- Am1 Li8 O6 in R-3: r2SCAN shifted to the HSE06 gap refractive index perpendicular to the c axis at 589 nm 1.81, refractive index n in the crystallographic c direction at λ = 589 nm 1.90
- Al1 Au1 Sr1 Zn2 in Imm2: r2SCAN meta-GGA mean atomic volume 21 Å3/atom
- Au1 La3 Mg3 Pt2 in P-62m: r2SCAN meta-GGA theoretical band-gap energy 0.0 eV
- Sr2CaMoO6 in C2/m: r2SCAN meta-GGA elastic tensor component C$_{44}$ 48.6 GPa, elastic tensor component C$_{55}$ 69.9 GPa, elastic tensor component C$_{66}$ 32.1 GPa, elastic tensor component C$_{15}$ 5.1 GPa, elastic tensor component C$_{25}$ -12.8 GPa, elastic tensor component C$_{35}$ -22.9 GPa
- Au2 In4 Sr3 in C2/m: r2SCAN meta-GGA average partial charge on strontium by Bader partitioning 1.38 e, average partial charge on gold by Bader partitioning -1.24 e, average partial charge on indium by Bader partitioning -0.41 e
- Cl6 Cr1 Sn1 Tl1 in P312: r2SCAN+U+rVV10 hole effective mass m$_h$* in the (001) plane 7.6 m0, hole eff. mass (c direction) 8.0 m0
- Ca2 Co3 Ge5 in C2/c: r2SCAN meta-GGA mean atomic volume 16 Å3/atom
- Cl12 Pa1 Tl6 in R-3: r2SCAN+rVV10 DOS at the Fermi level (SOC included) 0.59 per eV per atom
- O8 P2 Rb3 Sr1 in C2/m: r2SCAN meta-GGA hole effective mass at 16° from [101] 3.1 m0, hole effective mass along [10−1] 21 m0, hole mass along the b-axis 25 m0
- B3 Fe8 Si2 in Pmmn: r2SCAN meta-GGA (remark: metallic, and in good metals electrons carry most of the heat) Pugh's ratio B/G 1.79, longitudinal elastic wave velocity (v$_l$) 7.23 km s⁻¹, S-wave velocity V$_S$ 4.09 km s⁻¹, v$_m$ 4.55 km s⁻¹, Debye temperature T$_D$ 631 K, minimum lattice contribution to the thermal conductivity 1.9 W/mK
- MgVF6 in C2: r2SCAN+U total magnetic moment per atom 0.1 μ_B/atom
- Br8 Co1 Fe2 Rb1 in P1: HSE06 hybrid DFT magnitude of the largest Fe magnetic moment within atomic spheres 3.91 μ_B, magnitude of the largest Co magnetic moment within atomic spheres 2.63 μ_B, magnitude of the largest Br magnetic moment within atomic spheres 0.16 μ_B
- CsAg2CuS2 in C2/m: r2SCAN+rVV10 E$_{form}$ -0.5 eV/atom
- Au1 Ca2 Pd1 in Fm-3m: r2SCAN meta-GGA ⟨V$_{Bader}$⟩(Ca) 13.7 Å^3, ⟨V$_{Bader}$⟩(Pd) 30.3 Å^3, ⟨V$_{Bader}$⟩(Au) 32.6 Å^3
- Ba1 La1 Sn1 in I4/mmm: r2SCAN meta-GGA Sn 5s PDOS per atom integrated over occupied states 1.5, Sn 5s-band center vs. E$_F$ (occupied states) -6.54 eV, Sn 5p PDOS per atom integrated over occupied states 3.7, Sn 5p-band center vs. E$_F$ (occupied states) -1.15 eV
- NaPdInF6 in P-31c: r2SCAN meta-GGA CBM effective mass 34.00 m0